GdYV2O8 (I-4m2, tetragonal) by r2SCAN+U -> calculated energy band gap 3.4 eV
Ba3Co(CN)3 (P63/m) by HSE06 -> calculated energy band gap 1.2 eV